First-principles data

* BH$_2$Cl* dissociation to BHCl* + H* at the (111) surface of nickel: RPBE//rev-vdW-DF2 forward activation barrier from the adsorbed reactant 0.05 eV, saddle-point energy with respect to the gaseous reactant -1.00 eV
* loss of one H atom from adsorbed NH$_3$ to the Ir(111) surface, leaving NH$_2$* and H*, at a NH precoverage of 5.8 per nm², 1.03 nm² surface supercell: optB88-vdW//rev-vdW-DF2 (remark: the same calculation in rev-vdW-DF2 missed its lab check on clean surfaces' barriers) forward activation barrier from the adsorbed reactant 1.07 eV, activation energy of the reverse reaction from the separately adsorbed products 0.71 eV, saddle-point energy with respect to the gaseous reactant 0.45 eV, transition-state destabilization relative to the clean surface, both energies referenced to the gas (positive = less stable) 0.40 eV
* AlH$_2$* dissociation to AlH* + H* on the NiAl(110) surface exposing both Al and Ni: optB88-vdW//rev-vdW-DF2 (remark: the same calculation in rev-vdW-DF2 missed its lab check) forward activation barrier from the adsorbed reactant 0.12 eV
* reaction BC* → B* + C* on Al/Co-terminated CoAl(110): r²SCAN+rVV10//rev-vdW-DF2 (remark: the same calculation in rev-vdW-DF2 missed its lab check; the saddle has no imaginary mode on a rigid slab; the slab's lower magnetic state isn't used) forward activation barrier from the adsorbed reactant 0.83 eV
* HCOOH* dissociation to HCOO* and H* on the Rh(111) surface at a Cp precoverage of 1.9 nm⁻², 1.57 nm² surface supercell: rev-vdW-DF2 (remark: this method missed its lab check on clean surfaces' barriers; an adsorbed state may be short-lived) forward activation barrier from the adsorbed reactant 0.20 eV
* N loss from CH$_2$N* to give CH$_2$* and N* on N/Ti-terminated TiN(100): RPBE//rev-vdW-DF2 (remark: a much lower path may exist) forward activation barrier from the adsorbed reactant 2.99 eV
* dissociation step cyclo[CH(SiCl$_2$)CHCHCHCH]_ads → Cp_ads + SiCl$_2$_ads on a tetragonal MoSi$_2$(112) slab terminated by Si: rev-vdW-DF2 (remark: this method missed its lab check; the surface itself rearranges) forward activation barrier from the adsorbed reactant 1.23 eV
* the reaction SiCl3CH2CHCH2* → CH2CHCH2* + SiCl3* on Co/Si-terminated CoSi2(110): rev-vdW-DF2 (remark: this method missed its lab check; only an estimate, as no saddle converged) forward activation barrier from the adsorbed reactant 1.04 eV, saddle-point energy with respect to the gaseous reactant -0.35 eV
* the reaction RuO(OH)* → RuO2* + H* on Ru(10-15): r²SCAN+rVV10//rev-vdW-DF2 (remark: the same calculation in rev-vdW-DF2 missed its lab check) forward activation barrier from the adsorbed reactant 0.88 eV
* reaction W((CH3)3CN)(N(CH3)2)* → W((CH3)3CN)* + N(CH3)2* on Si-terminated tetragonal WSi2(112): RPBE//rev-vdW-DF2 forward activation barrier from the adsorbed reactant 0.27 eV
* CH$_3$CH$_2$CH$_2$CH$_3$* dissociation to CH$_3$CH$_2$CH$_2$CH$_2$* + H* at the (110) surface of tungsten: r²SCAN+rVV10//rev-vdW-DF2 (remark: the same calculation in rev-vdW-DF2 missed its lab check) forward activation barrier from the adsorbed reactant 0.64 eV, saddle-point energy with respect to the gaseous reactant 0.04 eV
* the reaction SiCl2F2* → SiClF2* + Cl* on Si-terminated IrSi(011) (axes b < a < c): r²SCAN+rVV10//rev-vdW-DF2 (remark: the same calculation in rev-vdW-DF2 missed its lab check) forward activation barrier from the adsorbed reactant 0.69 eV, saddle-point energy with respect to the gaseous reactant 0.23 eV
* the reaction CHC(O)CF(O)O* → CHCO* + OCFO* on Cu(111): rev-vdW-DF2 (remark: this method missed its lab check) forward activation barrier from the adsorbed reactant 0.49 eV
* the reaction CH3C(C)CH3* → CH3C(C)CH2* + H* on Mo(110): RPBE//rev-vdW-DF2 forward activation barrier from the adsorbed reactant 0.57 eV
* the reaction CH3NH2* → CH3* + NH2* on Al/Ir-terminated IrAl(110): optB88-vdW//rev-vdW-DF2 (remark: the same calculation in rev-vdW-DF2 missed its lab check) forward activation barrier from the adsorbed reactant 2.07 eV, saddle-point energy with respect to the gaseous reactant 0.96 eV
* Mo adatom formation via Mo((CH$_3$)$_3$CN)* → Mo* + (CH$_3$)$_3$CN* on the Si-terminated (110) face of Mo$_3$Si: optB88-vdW//rev-vdW-DF2 (remark: the same calculation in rev-vdW-DF2 missed its lab check) forward activation barrier from the adsorbed reactant 1.08 eV